Relaxed structures from a DFT study of an adatom of Ni on free-standing monolayer SnSe (puckered)

They can include metastable forms and reference structures, such as a clean host or a free molecule. Learned potentials proposed many of the starting structures, and made any amorphous part.

A slab (NiSe50Sn50, charge +2), relaxed in r2SCAN+rVV10:
101
Lattice="20.8404 0 0 0 22.4615 0 0 0 19" pbc="T T F"
Sn 0.002 0.08 7.823
Sn 4.288 0.107 7.897
Sn 16.556 0.108 7.898
Se 2.149 20.661 7.862
Se 18.695 20.661 7.861
Sn 8.382 0.049 8.005
Sn 12.461 0.051 8.004
Sn 4.184 17.938 8.022
Sn 16.661 17.937 8.02
Sn 0.003 4.564 8.076
Sn 4.148 4.563 8.072
Sn 8.34 4.572 8.134
Sn 12.503 4.573 8.136
Sn 16.699 4.563 8.072
Sn 8.35 17.948 8.078
Sn 12.494 17.946 8.076
Sn 0.003 9.027 8.158
Sn 4.154 9.027 8.181
Sn 8.331 8.99 8.221
Sn 12.513 8.99 8.221
Sn 16.69 9.027 8.183
Sn 4.189 13.448 8.176
Sn 16.655 13.448 8.175
Sn 0.002 13.499 8.177
Sn 8.345 13.463 8.197
Sn 12.498 13.462 8.197
Sn 0.002 18 8.197
Se 6.214 2.648 8.295
Se 14.631 2.649 8.296
Se 2.079 2.662 8.315
Se 10.422 2.717 8.342
Se 18.766 2.662 8.317
Se 10.423 20.628 8.334
Se 6.299 20.655 8.257
Se 14.546 20.657 8.257
Se 10.422 7.024 8.445
Se 2.081 7.142 8.416
Se 6.251 7.144 8.435
Se 14.592 7.144 8.437
Se 18.764 7.142 8.416
Se 2.103 16.105 8.379
Se 6.24 16.115 8.415
Se 10.422 16.081 8.413
Se 14.605 16.114 8.417
Se 18.741 16.106 8.38
Se 2.085 11.619 8.455
Se 6.296 11.555 8.461
Se 10.421 11.619 8.506
Se 14.549 11.555 8.462
Se 18.759 11.618 8.455
Sn 2.377 20.475 10.468
Sn 18.468 20.478 10.467
Se 4.05 0.254 10.634
Se 16.795 0.255 10.635
Se 0.004 0.412 10.563
Se 8.339 0.453 10.692
Se 12.506 0.455 10.69
Se 8.343 18.392 10.742
Se 12.504 18.391 10.74
Se 4.14 18.536 10.708
Se 16.705 18.538 10.706
Se 0.002 4.844 10.761
Se 8.259 4.797 10.845
Se 12.585 4.797 10.847
Se 4.138 4.867 10.759
Se 16.707 4.867 10.759
Se 0.002 9.367 10.836
Se 4.188 13.842 10.839
Se 16.658 13.842 10.837
Se 0.002 13.944 10.845
Sn 6.341 2.352 10.941
Sn 14.5 2.357 10.943
Se 8.363 9.304 10.902
Se 12.482 9.306 10.901
Se 4.159 9.363 10.864
Se 16.686 9.362 10.865
Se 8.327 13.892 10.874
Se 12.517 13.89 10.873
Se 0.002 18.358 10.877
Sn 6.359 20.34 10.944
Sn 14.487 20.339 10.944
Sn 2.135 2.292 10.974
Sn 10.423 2.311 11.009
Sn 18.713 2.29 10.976
Sn 10.424 20.242 11.011
Ni 0.003 20.644 11.043
Sn 2.059 6.744 11.084
Sn 6.198 6.744 11.102
Sn 10.419 6.69 11.098
Sn 14.649 6.743 11.104
Sn 18.787 6.745 11.084
Sn 2.08 11.243 11.131
Sn 6.252 11.209 11.138
Sn 14.592 11.209 11.14
Sn 18.765 11.242 11.131
Sn 6.254 15.711 11.089
Sn 14.591 15.71 11.091
Sn 2.111 15.788 11.068
Sn 10.422 15.761 11.097
Sn 18.734 15.786 11.069
Sn 10.423 11.184 11.177

A slab (NiSe50Sn50, charge +2), relaxed in r2SCAN+rVV10:
101
Lattice="20.8404 0 0 0 22.4615 0 0 0 19" pbc="T T F"
Se 18.76 2.739 7.842
Sn 0.111 4.609 7.933
Sn 16.563 4.618 7.942
Sn 0.121 0.023 8.02
Sn 16.558 0.03 8.019
Se 18.757 20.653 7.983
Sn 12.434 -0.001 8.052
Sn 8.334 4.523 8.062
Sn 4.241 4.567 8.067
Sn 12.429 4.575 8.069
Sn 16.684 9.044 8.118
Sn 20.831 9.045 8.118
Sn 8.339 17.908 8.147
Sn 16.681 18.022 8.137
Sn 20.832 18.023 8.138
Sn 8.338 22.442 8.103
Sn 4.242 22.458 8.054
Sn 4.184 9.064 8.181
Sn 8.333 9.12 8.164
Sn 12.483 9.073 8.188
Sn 4.102 13.525 8.222
Sn 12.568 13.52 8.222
Sn 16.686 13.511 8.182
Sn 20.829 13.511 8.183
Sn 4.193 17.957 8.175
Sn 12.483 17.957 8.173
Se 2.141 2.712 8.313
Se 14.533 2.72 8.31
Se 18.759 7.138 8.346
Sn 8.333 13.527 8.277
Se 2.168 20.572 8.344
Se 14.513 20.581 8.343
Se 6.266 2.671 8.369
Se 10.408 2.675 8.367
Se 2.049 7.127 8.363
Se 14.628 7.127 8.364
Se 6.284 7.237 8.42
Se 10.387 7.241 8.42
Se 6.274 20.581 8.407
Se 10.405 20.58 8.405
Se 2.057 11.628 8.496
Se 6.159 11.628 8.475
Se 10.516 11.62 8.474
Se 14.617 11.628 8.495
Se 18.759 11.641 8.451
Se 6.295 16.008 8.462
Se 10.386 16.014 8.465
Se 2.045 16.173 8.486
Se 14.63 16.169 8.486
Se 18.757 16.165 8.461
Sn 18.761 2.796 10.432
Sn 18.755 20.377 10.602
Se 0.183 0.326 10.734
Se 16.501 0.337 10.732
Se 4.172 0.443 10.719
Se 12.502 0.445 10.717
Se 16.836 4.663 10.688
Se 20.685 4.669 10.678
Se 8.337 4.891 10.741
Se 8.339 0.408 10.772
Se 4.212 4.974 10.754
Se 12.462 4.978 10.757
Se 16.713 9.362 10.806
Se 20.804 9.36 10.807
Se 4.217 18.322 10.831
Se 12.468 18.329 10.829
Se 8.341 18.351 10.815
Se 16.767 18.613 10.82
Se 20.746 18.612 10.821
Se 4.07 9.281 10.895
Se 12.605 9.28 10.901
Se 8.334 9.48 10.866
Se 4.11 13.925 10.908
Se 12.562 13.919 10.908
Se 16.689 13.884 10.86
Se 20.825 13.886 10.859
Ni 18.764 0.407 11.025
Sn 6.282 2.271 11.044
Sn 10.393 2.273 11.043
Sn 2.169 2.392 10.999
Sn 14.504 2.397 10.994
Sn 18.761 6.764 10.997
Sn 2.285 6.963 11.016
Sn 14.389 6.968 11.016
Se 8.34 13.753 10.966
Sn 2.129 20.346 11.05
Sn 14.546 20.352 11.049
Sn 6.32 6.781 11.082
Sn 10.351 6.784 11.082
Sn 6.269 11.322 11.132
Sn 10.396 11.327 11.132
Sn 18.758 11.265 11.123
Sn 18.756 15.748 11.134
Sn 6.218 15.765 11.144
Sn 10.451 15.758 11.148
Sn 6.268 20.208 11.09
Sn 10.413 20.21 11.088
Sn 2.014 11.228 11.158
Sn 14.66 11.229 11.158
Sn 2.057 15.772 11.154
Sn 14.613 15.767 11.153

A slab (NiSe50Sn50, charge +2, net moment 2 μB), relaxed in r2SCAN+rVV10:
101
Lattice="20.8404 0 0 0 22.4615 0 0 0 19" pbc="T T F"
Sn 0.073 0.009 7.937
Sn 4.222 0.032 7.937
Sn 12.449 0.035 7.937
Sn 16.601 0.008 7.935
Sn 4.211 4.545 7.937
Sn 8.336 4.519 7.937
Sn 12.462 4.546 7.937
Sn 0.055 4.6 7.901
Sn 16.617 4.6 7.902
Sn 8.336 -0.001 7.955
Sn 4.186 9.032 7.999
Sn 8.336 9.048 7.997
Sn 12.487 9.032 7.999
Sn 16.673 9.05 7.96
Sn 0.001 9.05 7.959
Sn 0.002 13.494 8
Sn 4.152 13.501 8.031
Sn 12.52 13.499 8.031
Sn 16.67 13.493 7.999
Sn 8.336 17.939 7.995
Sn 0.008 17.969 7.974
Sn 4.197 17.957 8.003
Sn 12.476 17.957 8.003
Sn 16.664 17.968 7.973
Se 18.756 20.623 7.998
Se 18.756 2.72 8.087
Sn 8.336 13.483 8.069
Se 2.096 2.699 8.229
Se 6.257 2.663 8.239
Se 10.415 2.664 8.239
Se 14.577 2.7 8.231
Se 2.066 7.136 8.226
Se 14.607 7.136 8.226
Se 18.757 7.168 8.226
Se 2.125 20.605 8.179
Se 14.547 20.606 8.171
Se 6.265 7.176 8.266
Se 10.407 7.176 8.266
Se 2.081 11.624 8.304
Se 6.212 11.607 8.313
Se 10.46 11.606 8.313
Se 14.592 11.623 8.303
Se 18.756 11.629 8.275
Se 2.074 16.127 8.3
Se 6.273 16.063 8.307
Se 10.401 16.063 8.307
Se 14.598 16.127 8.3
Se 18.756 16.127 8.282
Se 6.255 20.607 8.257
Se 10.417 20.608 8.256
Se 0.16 0.365 10.637
Se 4.165 0.445 10.61
Se 8.336 0.403 10.63
Se 12.508 0.444 10.61
Se 16.51 0.363 10.636
Se 4.183 4.94 10.623
Se 8.336 4.887 10.618
Se 12.489 4.94 10.623
Se 16.739 4.871 10.626
Se 20.774 4.869 10.626
Se 16.688 9.379 10.646
Se 20.826 9.38 10.645
Sn 18.756 20.217 10.619
Sn 18.757 2.95 10.703
Se 4.115 9.321 10.7
Se 12.558 9.32 10.7
Se 8.336 9.404 10.692
Se 4.148 13.883 10.714
Se 12.524 13.881 10.713
Se 16.676 13.866 10.678
Se 20.836 13.867 10.678
Se 4.177 18.365 10.665
Se 8.337 18.364 10.664
Se 12.496 18.367 10.666
Se 16.703 18.475 10.661
Se 20.808 18.474 10.662
Se 8.336 13.815 10.75
Sn 6.284 2.271 10.913
Sn 10.388 2.27 10.913
Sn 2.194 2.413 10.902
Sn 14.478 2.414 10.904
Sn 6.303 6.771 10.934
Sn 10.369 6.772 10.934
Sn 2.229 6.912 10.883
Sn 14.443 6.912 10.883
Sn 18.756 6.905 10.893
Sn 18.756 11.274 10.948
Sn 6.261 20.225 10.935
Sn 10.411 20.227 10.935
Sn 2.119 20.309 10.864
Sn 14.554 20.311 10.854
Sn 6.252 11.246 10.974
Sn 10.42 11.246 10.975
Sn 2.058 11.252 10.971
Sn 14.614 11.251 10.971
Sn 2.087 15.733 10.971
Sn 6.252 15.734 10.985
Sn 10.421 15.732 10.985
Sn 14.585 15.732 10.972
Sn 18.756 15.718 10.956
Ni 18.754 0.355 11.099

A slab (NiSe50Sn50, charge +2, net moment 2 μB), relaxed in r2SCAN+rVV10:
101
Lattice="20.8404 0 0 0 22.4615 0 0 0 19" pbc="T T F"
Sn -0.001 0.063 7.91
Sn 4.277 0.104 7.877
Sn 8.378 0.056 7.928
Sn 12.468 0.054 7.925
Sn 16.567 0.099 7.871
Sn 20.838 4.544 7.984
Sn 4.157 4.551 7.967
Sn 8.344 4.561 7.973
Sn 12.497 4.562 7.972
Sn 16.68 4.553 7.968
Sn 0.002 9.017 7.998
Sn 4.149 9.015 8.002
Sn 8.323 9.002 8.02
Sn 12.517 9 8.019
Sn 16.693 9.015 8.002
Sn 0.001 13.52 8.036
Sn 4.165 13.486 8.019
Sn 8.336 13.465 8.008
Sn 12.504 13.466 8.007
Sn 16.676 13.485 8.015
Sn 0 18.04 8.046
Sn 4.202 17.98 7.954
Sn 8.353 17.967 7.966
Sn 12.488 17.963 7.964
Sn 16.639 17.973 7.951
Se 2.158 20.673 8.028
Se 18.683 20.671 8.032
Se 2.076 2.641 8.227
Se 18.763 2.642 8.229
Se 6.243 2.666 8.212
Se 10.421 2.699 8.231
Se 14.596 2.669 8.215
Se 10.423 20.63 8.224
Se 6.296 20.656 8.209
Se 14.547 20.655 8.213
Se 2.077 7.131 8.265
Se 6.236 7.134 8.258
Se 10.42 7.107 8.271
Se 14.608 7.133 8.257
Se 18.767 7.132 8.264
Se 2.072 11.64 8.287
Se 6.252 11.606 8.279
Se 10.42 11.6 8.29
Se 14.588 11.606 8.278
Se 18.769 11.641 8.286
Se 6.258 16.115 8.265
Se 10.42 16.097 8.263
Se 14.583 16.112 8.27
Se 2.087 16.166 8.267
Se 18.753 16.165 8.272
Se 4.162 0.38 10.601
Se 8.356 0.449 10.613
Se 12.488 0.448 10.609
Se 16.675 0.382 10.593
Se -0.001 0.472 10.637
Se 8.365 18.372 10.64
Se 12.479 18.371 10.638
Se 16.601 18.449 10.645
Sn 2.485 20.463 10.645
Sn 18.361 20.456 10.649
Se 0 4.87 10.662
Se 4.139 4.872 10.652
Se 8.303 4.873 10.669
Se 12.537 4.876 10.668
Se 16.701 4.873 10.653
Se 8.327 9.345 10.703
Se 12.514 9.343 10.702
Se 0.001 9.374 10.677
Se 4.157 9.374 10.682
Se 16.686 9.376 10.682
Se 0 13.936 10.71
Se 4.158 13.881 10.692
Se 8.333 13.857 10.688
Se 12.505 13.857 10.688
Se 16.68 13.877 10.69
Se 20.834 18.411 10.734
Se 4.24 18.452 10.65
Sn 6.35 2.347 10.871
Sn 10.422 2.325 10.905
Sn 14.496 2.342 10.874
Sn 2.182 2.36 10.888
Sn 18.655 2.359 10.89
Sn 2.066 6.771 10.938
Sn 6.23 6.771 10.928
Sn 10.42 6.753 10.936
Sn 14.609 6.773 10.927
Sn 18.774 6.771 10.937
Sn 6.267 15.709 10.938
Sn 10.419 15.724 10.943
Sn 14.571 15.706 10.943
Sn 2.092 15.79 10.94
Sn 18.745 15.784 10.945
Sn 10.423 20.246 10.903
Sn 6.395 20.302 10.889
Sn 14.449 20.299 10.893
Sn 2.081 11.247 10.961
Sn 6.241 11.236 10.954
Sn 10.42 11.211 10.962
Sn 14.6 11.235 10.954
Sn 18.763 11.25 10.96
Ni 0.003 20.68 11.129

A slab (NiSe50Sn50), relaxed in r2SCAN+rVV10:
101
Lattice="20.8404 0 0 0 22.4615 0 0 0 19" pbc="T T F"
Sn 16.687 4.452 7.724
Sn 16.661 9.114 7.722
Sn 12.462 13.538 7.711
Sn 16.672 13.534 7.741
Sn 12.492 18 7.735
Sn 8.329 0.044 7.799
Sn 12.492 0.016 7.766
Sn 16.668 0.014 7.785
Sn 8.289 4.517 7.835
Sn 12.489 4.558 7.787
Sn 0.038 9.048 7.825
Sn 8.29 9.001 7.799
Sn 12.491 9.006 7.751
Sn 0.023 13.528 7.788
Sn 4.175 13.518 7.794
Sn 8.322 13.487 7.765
Sn 0.013 18.021 7.802
Sn 4.175 18.019 7.818
Sn 8.321 18.009 7.756
Sn 16.679 18.008 7.753
Sn 0.042 0.053 7.871
Sn 4.162 0.068 7.879
Se 18.715 2.475 7.929
Sn 4.104 8.95 7.876
Se 14.576 2.672 8.031
Sn 4.068 4.504 7.96
Se 10.404 7.151 8.039
Se 14.635 7.166 7.986
Se 18.746 7.272 8.029
Se 6.235 11.626 8.034
Se 10.427 11.62 8.005
Se 14.563 11.687 7.974
Se 18.775 11.66 8.028
Se 6.252 16.131 8.047
Se 10.402 16.128 7.982
Se 14.602 16.142 7.984
Se 18.77 16.144 8.027
Se 6.263 20.638 8.03
Se 10.417 20.625 8.027
Se 14.556 20.59 8.017
Se 6.221 2.652 8.137
Se 10.42 2.69 8.06
Se 6.223 7.134 8.131
Se 2.1 11.662 8.083
Se 2.091 16.15 8.056
Se 2.107 20.614 8.113
Se 18.77 20.65 8.069
Se 2.02 7.084 8.228
Se 1.984 2.693 8.294
Sn 20.606 4.581 8.466
Se 12.507 0.419 10.431
Se 16.744 4.887 10.382
Se 12.542 4.973 10.449
Se 12.544 9.377 10.421
Se 16.623 9.507 10.398
Se 8.35 13.865 10.429
Se 12.49 13.919 10.376
Se 16.662 13.899 10.406
Se 12.486 18.331 10.407
Se 8.347 18.371 10.419
Se 16.659 18.364 10.423
Se 4.249 0.317 10.539
Se 16.577 0.335 10.475
Se 8.381 0.393 10.473
Se 8.351 4.908 10.499
Se 4.18 9.433 10.521
Se 8.348 9.421 10.459
Se 20.831 9.441 10.496
Se 4.177 13.902 10.463
Se 20.838 13.908 10.455
Se 4.193 18.375 10.49
Se 20.832 18.367 10.475
Se 20.834 0.377 10.571
Sn 18.695 2.093 10.607
Se 4.195 4.916 10.628
Sn 14.572 6.915 10.645
Sn 14.544 11.361 10.644
Sn 10.432 2.279 10.719
Sn 14.561 2.299 10.702
Ni 19.059 4.598 10.687
Sn 10.415 6.792 10.71
Sn 18.663 7.092 10.714
Sn 6.266 11.3 10.708
Sn 10.425 11.271 10.671
Sn 18.751 11.344 10.697
Sn 2.091 15.769 10.719
Sn 6.278 15.752 10.711
Sn 10.406 15.787 10.654
Sn 14.567 15.775 10.654
Sn 18.744 15.772 10.692
Sn 10.412 20.216 10.691
Sn 14.56 20.215 10.677
Sn 18.739 20.216 10.728
Sn 6.249 20.288 10.706
Sn 6.266 2.216 10.791
Sn 6.28 6.765 10.802
Sn 2.1 11.305 10.75
Sn 2.103 20.219 10.766
Sn 2.061 2.253 10.936
Sn 2.17 6.835 10.922
Se 0.352 4.73 11.289

A slab (NiSe50Sn50), relaxed in r2SCAN+rVV10:
101
Lattice="20.8404 0 0 0 22.4615 0 0 0 19" pbc="T T F"
Sn 4.16 0.043 7.918
Sn 8.335 0.032 7.9
Sn 12.509 0.041 7.915
Sn 16.677 0.042 7.937
Sn 20.836 0.042 7.937
Sn 4.149 4.518 7.904
Sn 8.335 4.527 7.883
Sn 12.52 4.519 7.9
Sn 16.693 4.51 7.941
Sn 4.166 9.036 7.863
Sn 8.335 9.02 7.865
Sn 12.506 9.034 7.862
Sn 16.703 9.046 7.902
Sn 20.809 9.045 7.902
Sn 0.004 13.532 7.896
Sn 4.167 13.53 7.88
Sn 8.336 13.518 7.889
Sn 12.504 13.531 7.879
Sn 16.667 13.532 7.896
Sn -0.001 18.019 7.916
Sn 4.172 18.011 7.898
Sn 8.335 18.02 7.894
Sn 12.499 18.012 7.897
Sn 16.672 18.019 7.915
Sn 20.815 4.515 7.955
Se 2.071 7.18 8.097
Se 6.249 7.164 8.129
Se 10.422 7.162 8.128
Se 14.602 7.179 8.097
Se 2.085 11.665 8.143
Se 6.245 11.653 8.134
Se 10.427 11.653 8.135
Se 14.586 11.665 8.142
Se 6.257 16.142 8.148
Se 10.414 16.143 8.147
Se 2.085 2.631 8.185
Se 14.582 2.628 8.178
Se 18.753 2.594 8.213
Se 6.245 2.669 8.157
Se 10.425 2.67 8.155
Se 18.756 11.67 8.157
Se 2.083 16.15 8.162
Se 14.589 16.151 8.161
Se 18.756 16.151 8.167
Se 2.086 20.628 8.176
Se 6.257 20.631 8.16
Se 10.412 20.629 8.159
Se 14.585 20.628 8.174
Se 18.757 20.626 8.201
Se 18.756 7.179 8.252
Ni 18.765 4.272 9.909
Se 8.336 4.919 10.545
Se 4.151 9.398 10.539
Se 8.337 9.416 10.533
Se 12.521 9.396 10.538
Se 4.177 13.901 10.548
Se 12.495 13.902 10.547
Se 0.036 0.39 10.609
Se 4.19 0.406 10.584
Se 8.336 0.424 10.568
Se 12.482 0.407 10.58
Se 16.635 0.39 10.608
Se 4.159 4.954 10.561
Se 12.514 4.953 10.558
Se 0.012 9.441 10.567
Se 16.658 9.443 10.565
Se 0.004 13.901 10.565
Se 8.336 13.882 10.558
Se 16.667 13.901 10.565
Se 0.006 18.377 10.588
Se 4.181 18.38 10.567
Se 8.335 18.377 10.562
Se 12.491 18.379 10.566
Se 16.665 18.378 10.587
Se 0.08 4.873 10.672
Se 16.596 4.867 10.652
Sn 6.254 2.285 10.823
Sn 10.418 2.285 10.822
Sn 14.576 2.293 10.845
Sn 6.262 6.788 10.798
Sn 10.411 6.788 10.797
Sn 2.132 6.905 10.761
Sn 14.544 6.9 10.76
Sn 2.084 11.3 10.812
Sn 6.255 11.276 10.795
Sn 10.418 11.275 10.796
Sn 14.587 11.3 10.811
Sn 18.756 11.296 10.824
Sn 2.095 15.762 10.827
Sn 6.259 15.764 10.813
Sn 10.413 15.766 10.812
Sn 14.576 15.763 10.826
Sn 18.756 15.763 10.83
Sn 2.1 20.238 10.842
Sn 14.571 20.239 10.84
Sn 6.258 20.254 10.825
Sn 10.413 20.253 10.824
Sn 2.096 2.292 10.851
Sn 18.757 6.739 10.949
Sn 18.756 20.225 10.859
Sn 18.757 2.083 11.138

A slab (NiSe50Sn50, net moment 2 μB), relaxed in r2SCAN+rVV10:
101
Lattice="20.8404 0 0 0 22.4615 0 0 0 19" pbc="T T F"
Se 18.666 2.486 7.285
Sn 16.639 4.476 7.318
Se 18.756 7.392 7.322
Sn 16.593 9.192 7.423
Sn 16.683 0.031 7.503
Sn 12.424 4.582 7.536
Sn 16.692 13.532 7.536
Sn 12.494 0.035 7.596
Sn 0.163 9.024 7.583
Sn 12.434 9.028 7.562
Sn 12.434 13.538 7.613
Sn 0.035 13.556 7.629
Sn 0.018 18.035 7.647
Sn 12.507 18.002 7.593
Sn 16.672 18.002 7.562
Sn 8.341 0.047 7.662
Sn 0.088 0.071 7.663
Se 14.551 2.718 7.727
Sn 8.223 4.507 7.727
Se 14.583 7.199 7.705
Sn 8.221 9.014 7.702
Sn 8.276 13.497 7.672
Sn 4.178 13.551 7.709
Sn 8.345 18.01 7.688
Sn 4.176 18.055 7.73
Sn 4.21 0.049 7.792
Se 14.583 11.664 7.768
Se 18.796 11.657 7.801
Se 10.451 16.09 7.85
Se 14.595 16.134 7.812
Se 18.769 16.154 7.847
Se 14.566 20.618 7.826
Se 18.791 20.685 7.844
Se 10.375 2.695 7.88
Sn 3.98 4.531 7.907
Se 10.356 7.172 7.877
Sn 3.986 8.827 7.882
Se 6.206 11.62 7.945
Se 10.373 11.634 7.876
Se 2.112 11.702 7.944
Se 2.097 16.167 7.937
Se 6.287 20.604 7.898
Se 10.432 20.64 7.892
Se 6.246 16.165 7.96
Se 2.108 20.619 7.966
Se 6.171 2.65 8.058
Sn 20.519 4.623 8.075
Se 6.162 7.12 8.074
Se 1.847 2.819 8.319
Se 1.902 6.936 8.395
Sn 18.778 2.259 9.946
Sn 18.796 7.09 9.949
Se 16.835 4.973 9.986
Se 16.748 9.326 10.14
Se 16.698 0.54 10.181
Se 12.529 4.962 10.196
Se 12.541 9.395 10.235
Se 16.668 13.895 10.199
Se 16.659 18.382 10.223
Se 8.416 0.382 10.331
Se 12.575 0.496 10.251
Se 20.789 9.439 10.256
Se 12.539 13.846 10.282
Se 8.344 13.897 10.339
Se 20.812 13.919 10.299
Se 8.404 18.349 10.339
Se 12.535 18.361 10.268
Se 20.799 18.396 10.315
Se 4.291 0.227 10.446
Se 20.73 0.466 10.358
Sn 14.596 2.426 10.41
Ni 19.317 4.652 10.382
Se 8.344 4.918 10.39
Sn 14.632 6.843 10.36
Se 8.329 9.407 10.359
Sn 14.59 11.288 10.416
Se 4.158 13.917 10.384
Se 4.159 18.424 10.406
Sn 10.456 2.302 10.544
Sn 10.412 6.794 10.542
Se 4.142 9.452 10.481
Sn 10.419 11.263 10.541
Sn 18.758 11.315 10.471
Sn 10.422 15.782 10.521
Sn 14.594 15.754 10.484
Sn 18.726 15.786 10.515
Sn 14.582 20.241 10.479
Sn 18.726 20.27 10.515
Se 4.214 4.837 10.589
Sn 2.068 11.318 10.604
Sn 6.233 11.288 10.618
Sn 2.061 15.784 10.597
Sn 6.273 15.778 10.62
Sn 10.429 20.225 10.561
Sn 2.073 20.257 10.621
Sn 6.215 20.364 10.597
Sn 6.258 2.158 10.703
Sn 6.257 6.741 10.744
Sn 1.926 2.394 10.985
Sn 2.112 6.59 11.137
Se 0.36 4.586 11.715

A slab (NiSe50Sn50, charge +1, net moment 1 μB), relaxed in r2SCAN+rVV10:
101
Lattice="20.8404 0 0 0 22.4615 0 0 0 19" pbc="T T F"
Sn 0 0.033 7.938
Sn 4.259 0.089 7.887
Sn 8.369 0.054 7.93
Sn 12.472 0.053 7.93
Sn 16.582 0.086 7.886
Sn -0.001 4.53 8.027
Sn 4.147 4.548 8.003
Sn 16.693 4.546 8.002
Sn 8.34 4.574 8.004
Sn 12.503 4.573 8.003
Sn 8.333 13.464 8.031
Sn 12.506 13.464 8.03
Sn 4.188 17.96 7.968
Sn 8.348 17.956 7.964
Sn 12.491 17.955 7.963
Sn 16.652 17.959 7.968
Se 2.166 20.647 7.998
Se 18.675 20.645 7.997
Sn 0 9.027 8.055
Sn 4.144 9.024 8.053
Sn 8.324 9.009 8.051
Sn 12.516 9.009 8.051
Sn 16.695 9.024 8.053
Sn 0 13.54 8.081
Sn 4.159 13.491 8.052
Sn 16.68 13.491 8.051
Se 6.241 2.678 8.225
Se 10.421 2.713 8.239
Se 14.6 2.677 8.226
Sn 0 18.072 8.179
Se 10.42 20.636 8.223
Se 6.294 20.654 8.204
Se 14.546 20.652 8.205
Se 2.077 2.645 8.283
Se 18.763 2.645 8.285
Se 2.072 7.144 8.313
Se 6.232 7.149 8.298
Se 10.419 7.115 8.299
Se 18.768 7.144 8.313
Se 14.608 7.15 8.299
Se 2.067 11.649 8.335
Se 6.252 11.605 8.307
Se 10.419 11.604 8.318
Se 14.588 11.605 8.307
Se 18.774 11.649 8.335
Se 6.263 16.102 8.274
Se 10.419 16.093 8.268
Se 14.576 16.102 8.274
Se 2.091 16.16 8.32
Se 18.75 16.159 8.321
Se -0.001 0.444 10.644
Se 4.157 0.363 10.603
Se 8.352 0.45 10.608
Se 12.489 0.448 10.607
Se 16.683 0.361 10.6
Se 8.362 18.378 10.63
Se 12.478 18.377 10.63
Sn 2.425 20.431 10.637
Sn 18.418 20.427 10.636
Se 0 4.868 10.701
Se 4.152 4.886 10.679
Se 8.305 4.876 10.693
Se 12.535 4.876 10.692
Se 16.688 4.886 10.678
Se 0 9.387 10.729
Se 4.153 9.388 10.727
Se 8.332 9.354 10.724
Se 12.506 9.355 10.724
Se 16.687 9.388 10.727
Se 4.179 13.874 10.715
Se 8.339 13.866 10.704
Se 12.499 13.866 10.703
Se 16.66 13.873 10.714
Se 0 13.959 10.749
Se 4.234 18.442 10.651
Se 16.606 18.44 10.651
Sn 2.156 2.306 10.947
Sn 6.319 2.325 10.877
Sn 10.421 2.324 10.905
Sn 14.522 2.322 10.879
Sn 18.68 2.304 10.948
Sn 6.266 15.715 10.946
Sn 10.42 15.734 10.944
Sn 14.574 15.714 10.945
Se 20.838 18.364 10.852
Sn 10.42 20.248 10.894
Sn 6.371 20.297 10.88
Sn 14.47 20.295 10.88
Sn 2.069 6.756 10.979
Sn 6.23 6.77 10.963
Sn 10.421 6.751 10.961
Sn 14.61 6.769 10.965
Sn 18.77 6.757 10.979
Sn 6.242 11.245 10.98
Sn 10.419 11.216 10.987
Sn 14.597 11.245 10.98
Sn 2.077 11.261 11.002
Sn 18.762 11.261 11.002
Sn 2.103 15.807 10.997
Sn 18.735 15.807 10.997
Ni 0.002 20.664 11.114

A slab (NiSe50Sn50, charge +1, net moment 1 μB), relaxed in r2SCAN+rVV10:
101
Lattice="20.8404 0 0 0 22.4615 0 0 0 19" pbc="T T F"
Sn 0.066 4.582 7.912
Sn 16.609 4.581 7.913
Sn 0.052 0.023 8.014
Sn 4.201 0.012 7.992
Sn 8.337 0.002 8.005
Sn 12.471 0.01 7.993
Sn 16.618 0.023 8.018
Se 18.757 2.722 8.035
Sn 4.206 4.536 7.98
Sn 8.338 4.522 7.983
Sn 12.47 4.534 7.981
Sn 4.184 9.04 8.019
Sn 12.491 9.04 8.02
Sn 16.676 9.041 7.985
Sn 20.836 9.042 7.985
Sn 8.338 9.06 8.006
Sn 4.144 13.515 8.036
Sn 12.528 13.516 8.036
Sn 16.677 13.517 8.02
Sn 20.837 13.516 8.019
Sn 8.335 17.939 8.008
Sn 0.006 18.016 8.018
Sn 4.185 17.972 8.024
Sn 12.485 17.971 8.022
Sn 16.666 18.016 8.018
Se 18.755 20.608 8.036
Sn 8.336 13.501 8.069
Se 2.069 7.141 8.231
Se 14.603 7.141 8.233
Se 18.757 7.155 8.231
Se 2.106 2.69 8.266
Se 6.262 2.665 8.27
Se 10.412 2.664 8.27
Se 14.568 2.689 8.268
Se 6.266 7.188 8.27
Se 10.408 7.189 8.271
Se 2.069 11.638 8.294
Se 6.207 11.621 8.299
Se 10.464 11.623 8.3
Se 14.603 11.638 8.295
Se 18.757 11.642 8.274
Se 2.068 16.141 8.308
Se 6.271 16.061 8.292
Se 10.398 16.059 8.289
Se 14.604 16.141 8.306
Se 18.757 16.16 8.293
Se 2.13 20.596 8.269
Se 6.261 20.604 8.285
Se 10.41 20.602 8.285
Se 14.541 20.592 8.268
Se 16.735 4.849 10.626
Se 20.78 4.847 10.627
Se 0.178 0.331 10.705
Se 16.492 0.326 10.71
Se 4.178 0.435 10.66
Se 8.338 0.406 10.674
Se 12.497 0.432 10.661
Sn 18.759 2.822 10.665
Se 8.338 4.912 10.654
Se 12.484 4.95 10.655
Se 4.19 4.95 10.655
Se 4.116 9.343 10.709
Se 12.558 9.344 10.708
Se 8.337 9.425 10.69
Se 16.689 9.385 10.662
Se 20.826 9.385 10.663
Se 8.336 13.818 10.742
Se 4.141 13.887 10.712
Se 12.532 13.889 10.712
Se 16.683 13.883 10.693
Se 20.832 13.883 10.692
Se 4.197 18.334 10.682
Se 8.336 18.341 10.677
Se 12.474 18.33 10.679
Se 16.709 18.474 10.702
Se 20.807 18.475 10.703
Sn 18.758 20.26 10.678
Sn 6.28 2.272 10.94
Sn 10.397 2.27 10.941
Sn 2.156 2.356 10.944
Sn 14.521 2.352 10.946
Sn 6.291 6.792 10.938
Sn 10.385 6.792 10.938
Sn 18.756 6.834 10.894
Sn 2.185 6.862 10.884
Sn 14.49 6.861 10.887
Sn 18.757 11.274 10.942
Sn 2.056 11.259 10.959
Sn 6.247 11.268 10.96
Sn 10.426 11.268 10.961
Sn 14.618 11.259 10.959
Sn 6.244 15.744 10.968
Sn 10.43 15.746 10.966
Sn 18.757 15.749 10.959
Sn 2.083 15.75 10.971
Sn 14.59 15.751 10.97
Sn 6.257 20.199 10.955
Sn 10.417 20.198 10.955
Sn 2.107 20.304 10.959
Sn 14.566 20.3 10.959
Ni 18.755 0.336 11.088
